DFT results

When LiCo3Fe3SiGe3 [R3m] is calculated with rSCAN (remark: doubtful: it includes the strain energy of another functional's geometry), the energy of mixing from LiCo3Fe3Ge4 and LiCo3Fe3Si4 in the R3m structure is -6.728 meV/atom.